Simulation summary

## TiN(111) with a full layer of NH in place of the next N layer, band of the antisymmetric Ti-N stretch of N bonded to Mo and three Ti (mixed with the antisymmetric Ti-N stretch of NH bonded to three Ti; Mo-Cl stretch of Cl bonded to Mo; one mode per cell) at the reacting site after the step N-H* + MoO2Cl2 → N-MoO2Cl* + HCl, 0.9 nm² cell
DFT-PBEsol results
remark: an idealized termination; the product may have lower forms
mean length of the stretching bonds: 2.108 Å

## dimolybdenum nitride (I41/amd), Sb replacing Mo
RPBE on r²SCAN geometries results
remark: not checked against measurements; the host's order may not be its lowest; the perfect host can distort, which makes this less sure
solution energy (against bulk Sb and bulk Mo): 2.72 eV

## HF-mediated In–P bond scission in the InP model cluster In(OH)2(H2O)-PH2 in water, 2 further explicit waters, etchant at 1 mol/L, a path on which the metal first binds the new group
ωB97M-V/C-PCM//B3LYP-D4 results
remark: this method missed its lab check; includes the metal's uptake of water; the metal may hold too few waters
Gibbs energy of the reactant complex relative to the separated reactants (25 °C): -9.2 kJ/mol
Gibbs energy of the first transition state relative to the separated reactants (H transfer, 25 °C): 60.4 kJ/mol
Gibbs energy of the first intermediate relative to the separated reactants (with the bond whole and no new group other than water on the metal, 25 °C): 15.8 kJ/mol
Gibbs energy of the second transition state relative to the separated reactants (In-F forms and In-O breaks, 25 °C): 35.3 kJ/mol
Gibbs energy of the second intermediate relative to the separated reactants (with the bond whole and a new group other than water on the metal, 25 °C): -5.2 kJ/mol
Gibbs energy of the third transition state relative to the separated reactants (In-P breaks, 25 °C): 1.0 kJ/mol

## an O vacancy in amorphous InGaZnO4 of low density (4.75 g/cm³), 168-atom sample no. 5
HISS + transition-state theory with r²SCAN prefactors results
remark: a learned potential made the glass; not checked against measurements; corrected for the glass's own relaxation
log10 of the defect's diffusivity in cm²/s (at 100 °C, Fermi level at the conduction band minimum, with trapping at charge 0): -33.6
log10 of the defect's diffusivity in cm²/s (at 200 °C, Fermi level at the conduction band minimum, with trapping at charge 0): -26.6
log10 of the defect's diffusivity in cm²/s (at 300 °C, Fermi level at the conduction band minimum, with trapping at charge 0): -22.1
log10 of the defect's diffusivity in cm²/s (at 400 °C, Fermi level at the conduction band minimum, with trapping at charge 0): -19.0